Computed values

Formula	Functional	Remark	Dissociation energy at 0 K [eV]
gas-phase dissociation SiMe3(CF3)⁺ → SiMe3 + CF3⁺	ωB97M-V//ωB97X-D3(BJ)	not checked against measurements	3.30
gas-phase dissociation AlMe2(SMe)⁻ → AlMe(SMe)⁻ + CH3	ωB97M-V//ωB97X-D3(BJ)	not checked against measurements	2.16
SiH3I⁻(g) → SiH3⁻(g) + I(g)	ωB97M-V//ωB97X-D3(BJ)	not checked against measurements	1.99
the gas-phase dissociation GeMe(NH2)3⁺ → GeMe(NH2)2 + NH2⁺	ωB97M-V//ωB97X-D3(BJ)	not checked against measurements	6.48
gas-phase dissociation Nb(NtBu)(OH)⁺ → Nb(OH) + NtBu⁺ (rearranged)	ωB97M-V//ωB97X-D3(BJ)	not checked against measurements	4.95
the gas-phase dissociation MnCp(NH2)⁺ → MnCp + NH2⁺	ωB97M-V//ωB97X-D3(BJ)	not checked against measurements	7.20
gas-phase dissociation HfCp2Cl⁺ → HfCpCl + Cp⁺	ωB97M-V//ωB97X-D3(BJ)	not checked against measurements; a ground state's spin is unsure; spin-contaminated	6.95
SeO(OH)⁻(g) → SeO⁻(g) + OH(g)	ωB97M-V//ωB97X-D3(BJ)	not checked against measurements	2.56